Calculated properties

bixbyite indium oxide, defect pair of molybdenum at the indium position and a native oxygen interstitial, defect charge +1, In site with CN = 6, host d(In–O) = 2.13–2.23 Å by r2SCAN -> Bader charge of O (one atom 0.9 Å from the defect's centre) -1.01 e, Bader charge of O (one atom 1.9 Å from the defect's centre) -1.10 e, Bader charge of O (one atom 2.0 Å from the defect's centre) -1.20 e, Bader charge of O (one atom 2.1 Å from the defect's centre) -1.19 e, Bader charge of O (one atom 2.4 Å from the defect's centre) -1.25 e, Bader charge of O (one atom 2.8 Å from the defect's centre) -1.23 e
amorphous In-Ga-Zn-O (In:Ga:Zn = 1:4:1), In atom (bonded to 6 O; 3.24 Å from the defect) at interstitial H (charge -1; as H on metal; nearest metals Ga at 1.5 Å, Ga at 2.6 Å, Ga at 2.6 Å, In at 2.9 Å and Zn at 3.2 Å) by r2SCAN (remark: such values missed their lab check, which had only other elements; a learned potential made the glass; usually not the lowest form at this charge; includes a lasting rearrangement of the glass) -> quadrupole coupling C_Q of ¹¹⁵In 180 MHz, field-gradient asymmetry η 0.55
CH3 adsorbed on Si-terminated C54-TiSi2(111) precovered with 1.7 C6H6 per nm², 1.82 nm² cell by rev-vdW-DF2 -> net Bader charge on the adsorbate -0.67 e, work function change on adsorption -0.09 eV, highest harmonic wavenumber of the adsorbate 3015 cm-1
clean MgO(100), ordered monolayer of the thiol C4H10S (R-SH → RS* + H*, R = butyl, H* on a surface anion), areal density 3.25 nm⁻², 2-molecule supercell by BEEF-vdW on rev-vdW-DF2 geometries (remark: this kind of calculation missed its lab check; such changes were mostly too negative; protons moved, so the layer isn't quite the equation's product) -> change in work function on coating (the step in the vacuum level, with no band bending) 0.61 eV
loss of one H atom from adsorbed HCHO to the Rh(111) surface, leaving HCO* and H*, at a chlorine precoverage of 6.0 atoms per nm², simulation cell of 1.01 nm² in the surface plane by harmonic transition-state theory on RPBE//rev-vdW-DF2 (remark: any barrier to entering the layer is left out) -> log10 of the reaction probability per collision from the gas (300 °C, if the layer doesn't block it) -7.3
OH-terminated α-Al2O3(1-102) with terminal and bridging OH densities of 4.1 and 4.1 nm⁻², respectively, S atom (in C2H5S; bonded to C, and to Al of the surface; accepting 2 H bonds from O) of reacted EtSH (split into C2H5S (on Al) and H (on O)), adsorbed at a surface density of 0.82 × 10¹⁴ per cm² by r²SCAN on r²SCAN+rVV10 geometries (remark: other products may be lower) -> Bader charge of S (ground state) -0.69 e, Bader charge of S (with the core hole, counting its charge) -0.38 e, adsorbate's gain of Bader electrons with the core hole (which overstates the charge transfer) 0.26
InGaZnO4 (amorphous), In atom (bonded to 6 O; 3.73 Å from the defect) at an O vacancy with one H 2.7 Å away (charge -1; as H on metal; the missing O was bonded to 1 In and 2 Zn; the metals nearest to the vacant site are Zn at 1.2 Å, Zn at 1.8 Å, In at 2.3 Å, Ga at 2.9 Å and Ga at 2.9 Å) by r2SCAN (remark: such values missed their lab check, which had only other elements; a learned potential made the glass; metals trap two of the electrons, and in HSE06 such forms are almost never as stable as charge +1; the sign means little, as η is near 1) -> quadrupole coupling C_Q of ¹¹⁵In -297 MHz, field-gradient asymmetry η 0.95
reaction of Ti(OH)2F2 with H2O to form Ti(OH)3F and HF in the gas phase by PBE0-D3(BJ)//ωB97X-D3(BJ) (remark: the same calculation in ωB97M-V missed its lab check on activation energies; the saddle lies below the separated products) -> activation enthalpy at 298 K (from separated reactants, singlet path) 26.8 kJ/mol
bare Si0.5Ge0.5(100) slab with surface dimers buckled in a p(2 × 2) pattern, N atom (bonded to 2 C and Hf, and to Si of the surface; one of 2 alike) of intact adsorbed Hf(NMe2)4, adsorbed at a surface density of 0.82 × 10¹⁴ per cm² by r²SCAN ΔSCF on r²SCAN+rVV10 geometries (remark: its lab check passed, but had no case like this; one random arrangement of the alloy; a bond of the surface opens) -> core-level N 1s binding energy (from the vacuum level of the adsorbate-free surface, calibrated to one measured line) 404.26 eV
C2/m β-Ga2O3 with 1.67% P substitution on the Ga sublattice (6.3×10²⁰ dopants/cm³), neutral periodic dopants (4 O neighbours), undoped r2SCAN lattice, m site symmetry by r2SCAN (remark: not checked against measurements) -> lattice strain along a if the cell were freed 0.483 %, lattice strain along b if the cell were freed 0.060 %, lattice strain normal to a and b if the cell were freed 0.108 %, linear lattice strain per dopant density 3.42 Å³, calculated change in the band gap from the dopants' lattice strain alone -0.052 eV
Mg substituting for Ni at the Σ9 (221)[1-10] symmetric tilt grain boundary in CsCl-type NiAl, substituting on the most compressed Ni site, one solute atom per 0.74 nm² by r2SCAN (remark: not checked against measurements) -> segregation energy from a substitutional site in bulk NiAl (negative if bound) -0.63 eV
monoclinic zirconia, defect pair of germanium at the zirconium position and nitrogen at the oxygen position, charge +4, at a 3-fold site of O, C1 symmetry, local vibrational mode: the 2nd highest of 2, mainly a stretch of O-N by PBEsol at r²SCAN's lattice (remark: its lab check passed, but had no case like this) -> harmonic wavenumber 1044 cm-1
the reaction HCl* → Cl* + H* on Si-terminated NbSi2(10-12) precovered with 9.1 Cl per nm², 1.53 nm² cell by RPBE//rev-vdW-DF2 (remark: the layer has a lower arrangement that the search missed; the surface itself rearranges; counts from the reactant's rearranged layer; the search may have missed a lower arrangement of the layer; may include a further rebuilding of the surface) -> energy of the transition state relative to the gas-phase reactant 1.46 eV
baddeleyite-type hafnium oxide, defect pair of nitrogen at the oxygen position and titanium at the hafnium position, q = 0, S = 1/2, 3-fold coordinated O site with a mean Hf–O distance of 2.08 Å, approximate C1 symmetry by HSE06 (remark: this charge is never the stable one) -> net spin on all the Hf atoms 0.00 electrons, net spin on all the N atoms 0.85 electrons, net spin on all the O atoms 0.18 electrons, net spin on all the Ti atoms -0.03 electrons
ferroelectric lithium tantalate [R3c], gadolinium at the tantalum position by DD-RSH-CAM (remark: a further charge may be stable) -> highest stable charge 4 e, lowest stable charge -2 e
cubic yttrium oxide, titanium at the yttrium position, charge 0, spin 1/2, on the Y site with 6 O at a mean 2.28 Å, about S6 symmetry, nucleus: O with 1 Ti at 2.15 Å and 3 Y at 2.28 to 2.32 Å, 2.15 Å from the atom with the most spin, mean of 6 alike by r²SCAN on HSE06 geometries (remark: in a test radical the isotropic part was over 25% off the all-electron value) -> isotropic ¹⁷O hyperfine coupling a -0.48 MHz, axial ¹⁷O hyperfine coupling b (A∥ = a + 2b) -2.16 MHz
clean Si(001)-2×1, band of the Ge-H stretch of GeH2 bonded to Ge (one mode per cell) at the reacting site after the step Ge2H6(g) → Ge2H5* + H* (at the two atoms of one dimer (bare Ge and bare Ge)), 2.4 nm² cell by r²SCAN+rVV10 (remark: not checked against measurements; the product may have lower forms) -> infrared intensity (per cell, field normal to the surface) 5.3 km/mol
decomposition of surface-bound CO2 to surface-bound CO and O on Ru(10-15) already carrying 8.9 O adatoms per nm², simulation cell of 1.35 nm² in the surface plane by optB88-vdW//rev-vdW-DF2 (remark: the same calculation in rev-vdW-DF2 missed its lab check on clean surfaces' barriers; the layer rearranges into a higher form than its reference, and a lower one may exist; the barrier may be too high, as the path starts above the reactants' lowest state; the search may have missed a lower arrangement of the layer) -> reverse activation barrier from the separately adsorbed products 0.88 eV
transition state 3 for aqueous-phase rupture of the Si–N bond by HF2⁻ in a SiF3-NHSiF3 cluster representing silicon nitride, 3 further explicit waters, etchant at 1 mol/L, associative path; at this point: Si-F forms and 2 H transfers by B3LYP-D4/C-PCM -> Si-N distance (bond to the leaving group) 1.759 Å, magnitude of the imaginary frequency 92 cm-1, Si-F distance (forming bond) 2.551 Å, angle between the forming bond and the bond to the leaving group 81 degrees
gas-phase ion-pair formation e⁻ + La(NMe2)2(OH) → La(NMe2)2⁺ + OH⁻ + e⁻ by CCSD(T)//ωB97X-D3(BJ) (remark: not checked against measurements) -> thermochemical threshold energy at 0 K 8.01 eV
reaction of RuCl4 with HCOOH to form Ru(HCOO)Cl3 and HCl in the gas phase by PBE0-D3(BJ)//ωB97X-D3(BJ) (remark: the same calculation in ωB97M-V missed its lab check on activation energies; a ground state's spin is unsure) -> activation enthalpy at 298 K (from separated reactants, singlet path) 47.7 kJ/mol
beta-Si3N4 [P63/m], Zn on Si's site, neutral, 2 unpaired electrons, 1e20 defects/cm³, 300 K, relaxation-time approximation by HSE06 (partly with r²SCAN force constants) + T-matrix and Boltzmann transport (remark: the same calculation in r2SCAN missed its lab check; leaves out scattering by the defect's spin or reorientation; may not be converged in the phonon mesh; this method makes the pure crystal's conductivity far too high; the force constants are rough) -> phonon frequency (below which 50% of the heat is carried) 2.6 THz, phonon mean free path (below which 50% of the heat is carried) 430 nm
pristine Mo(110), band of the antisymmetric W-F stretch of F bonded to Mo and W (mixed with the Mo-F stretch of F bonded to Mo and W; one mode per cell) at the reacting site after the step WF4* → WF3* + F* (earlier: WF6 dissociates at its bond to F, then the fragment gives F to the face), lateral cell size 1.1 nm² by PBEsol (remark: the product may have lower forms) -> mean length of the stretching bonds 1.989 Å
CH3C(CH2)CH3/Ni(111) adsorption system by optB88-vdW//rev-vdW-DF2 (remark: the same calculation in rev-vdW-DF2 missed its lab check) -> adsorption energy (negative if bound) -1.06 eV, formation energy (against CH4(g) and H2(g)) 2.21 eV
an N vacancy with added H and F near the interface of Al2O3 on GaN(0001), 1.5 Å into the GaN from interface 1, the Ga face, (0001), of GaN against Al2O3 by HISS (remark: one site in one model; the same calculation in HSE06 missed its lab check) -> transition level above valence band of GaN (+1/-1) 3.40 eV
a 6-atom Mn cluster on bare β-Mo2N(001), lowest flat-lying form by PBEsol -> shortest Mn-Mn distance within the cluster 2.45 Å, shortest distance to a surface N atom 1.89 Å, net Bader charge on the cluster 0.95 e, net Hirshfeld spin moment on the cluster 8.2 μB, adhesion energy against the free cluster frozen in this shape (positive if bound) 15.83 eV
Zr(N(CH3)2)2 adsorbed on Al-terminated D023-ZrAl3(110) by rev-vdW-DF2 (remark: this method missed its lab check) -> formation energy (against Zr(s), CH4(g), NH3(g) and H2(g)) 1.13 eV
aqueous-phase deprotonation [Bi(C2H7O7P2)(H2O)7]²⁺ → [Bi(C2H6O7P2)(H2O)6]⁺ + H⁺ + H2O, ligand, in any protonation state: 1-hydroxyethane-1,1-diphosphonate by r²SCAN-D4/SMD//B3LYP-D4 with 12 explicit outer waters (remark: the same calculation in ωB97M-V/SMD missed its lab check; the method's mean absolute error on like measurements is 2.6 log units) -> pKa at 25 °C -4.0
gas-phase dissociative electron attachment e⁻ + La(NH2)(NMe2)2 → La(NMe2)2 + NH2⁻ by CCSD(T)//ωB97X-D3(BJ) (remark: not checked against measurements) -> thermochemical threshold energy at 0 K 3.19 eV
reaction PtO(Cp)* → Pt(Cp)* + O* on Pt(111) by rev-vdW-DF2 (remark: this method puts whole depositions too far uphill; an adsorbate's ring lies on the surface, and has nearly left its metal) -> reaction energy (each species adsorbed separately) -0.28 eV
[Zn(C5H7O2)2(H2O)2] species in an aqueous medium, octahedral, singlet, ligand bound by 4 carbonyl O; ligand, in any protonation state: acetylacetonate by ωB97M-V/SMD//B3LYP-D4 with 12 explicit outer waters -> total intrinsic atomic orbital charge on the outer waters -0.11 e
cluster of 2 cobalt atoms on the bare La2O3(0001) surface, hexagonal polymorph, best structure from the search, no reaction with the substrate by rev-vdW-DF2 (remark: the same calculation in r2SCAN+rVV10 missed its lab check) -> binding energy per atom against isolated adatoms (positive if bound) 1.11 eV, energy to detach one atom as an isolated adatom 2.22 eV, energy per atom relative to the bulk metal 2.56 eV, binding energy per atom against free atoms (positive if bound) 2.61 eV